Simulation summary

Q: What does PBEsol give for VCuBr$_2$F (#10) (at 10 GPa)?
A: The net spin moment is 0.6 μB/atom.

Task: estimate the PBEsol result for Nd2Li3Ag (R-3m) (+1% uniaxial strain along [0001]).
Answer: net spin moment 1.5 μB/atom

Q: What does PBE give for GdNiBi (F-43m)?
A: The net spin moment is 2.3 μB/atom.

Q: What does AM05 give for ZrTi$_3$CrN$_5$ (#107)?
A: The net spin moment is 0.2 μB/atom.